First-principles data

| crystal | space group | functional | result |
|---|---|---|---|
| HfCuGa2 | Cmcm, orthorhombic | r2SCAN | ⟨ε_2^inter⟩ (800–2500 nm) 32 |
| KFeIrO6 | C2, monoclinic | r2SCAN+U | K 3p orbital occupancy per atom 6.0; normalized first moment of the occupied K 3p projected density of states about the VBM -11.38 eV; Fe 3d orbital occupancy per atom 5.6; normalized first moment of the occupied Fe 3d projected density of states about the VBM -5.56 eV; Ir 5d orbital occupancy per atom 5.8; normalized first moment of the occupied Ir 5d projected density of states about the VBM -5.66 eV |